Computed values

Task: estimate the r²SCAN+rVV10 result for perovskite SrTiO3 with 1 Mg for Ti and 2 Ta for Ti in 4 formula units (lowest arrangement found, stress-free, space group P-1) (remark: not checked against measurements; its symmetry isn't settled).
Answer: average Mg–ligand bond length 2.039 Å, min. Mg bond length 2.030 Å, Mg effective coordination number 6, maximum deviation of magnesium from its ideal crystallographic position 0.00 Å and maximum deviation of oxygen from its ideal crystallographic position 0.29 Å

Q: What does r²SCAN+rVV10 give for Ca-alloyed rock-salt MgO containing 1 Ca in place of Mg per 16 formula units (stress-free, space group Im-3m) (remark: not checked against measurements)?
A: The average Mg–ligand bond length is 2.108 Å, the min. Mg bond length is 2.013 Å, the Mg effective coordination number is 6, the maximum deviation of magnesium from its ideal crystallographic position is 0.03 Å, the average Ca–ligand bond length is 2.219 Å and the min. Ca bond length is 2.219 Å.

Q: What does r²SCAN+rVV10 give for wurtzite MgO with 5 Be for Mg in 16 formula units (single SQS, zero stress, space group P1) (remark: not checked against measurements; the wurtzite cell's phonons weren't tested)?
A: The average Mg–ligand bond length is 1.964 Å, the Mg effective coordination number is 4.1, the average Be–ligand bond length is 1.669 Å and the Be effective coordination number is 3.7.

Q: What does r²SCAN+rVV10 give for the (31-40)-oriented 180° domain wall in MgTe with the wurtzite structure (kinked IDB*, kink spacing 3½ cells, migrating by kink motion)?
A: The average bond length of Mg in the domain interior is 2.789 Å, the ⟨d(Mg)⟩ at the DW is 2.788 Å and the mean Mg bond length at the transition state for domain-wall motion is 2.784 Å.

Task: estimate the r²SCAN+rVV10 result for Be-alloyed rock-salt MgO containing 1 Be in place of Mg per 16 formula units ((111) film coherently strained to VN, space group Cm) (remark: not checked against measurements).
Answer: average Mg–ligand bond length 2.068 Å, min. Mg bond length 2.019 Å, Mg effective coordination number 5.9, maximum deviation of magnesium from its ideal crystallographic position 0.08 Å, average Be–ligand bond length 1.673 Å and min. Be bond length 1.672 Å

Q: What does r²SCAN+rVV10 give for a (110) superlattice of rock-salt MgO and CaO (1 and 1 cation planes in turn, stress-free, space group P4/mmm) (remark: not checked against measurements)?
A: The average Mg–ligand bond length is 2.269 Å, the min. Mg bond length is 2.267 Å, the Mg effective coordination number is 6, the maximum deviation of magnesium from its ideal crystallographic position is 0.00 Å, the average Ca–ligand bond length is 2.269 Å and the min. Ca bond length is 2.267 Å.

Task: estimate the r²SCAN+rVV10 result for TiO<sub>2</sub>:Mg (rutile, 1 Mg_Ti + 1 V_O in 8 f.u.) (lowest-energy configuration found, (110) film under +2% biaxial strain, space group P1) (remark: not checked against measurements; for one orientation of the dopants).
Answer: average Mg–ligand bond length 2.017 Å, min. Mg bond length 1.984 Å, Mg effective coordination number 5, maximum deviation of magnesium from its ideal crystallographic position 0.17 Å, average Ti–ligand bond length 1.934 Å and min. Ti bond length 1.757 Å

Task: estimate the r²SCAN+rVV10 result for a (111) superlattice of rock-salt MgO and BeO (2 and 1 cation planes in turn, stress-free, space group Pc) (remark: not checked against measurements; the rock-salt cell is probably only metastable; the rock-salt cell is far from its ideal form; functionals give different space groups).
Answer: average Mg–ligand bond length 2.056 Å, min. Mg bond length 1.980 Å, Mg effective coordination number 5.2, maximum deviation of magnesium from its ideal crystallographic position 0.23 Å, average Be–ligand bond length 1.565 Å and min. Be bond length 1.496 Å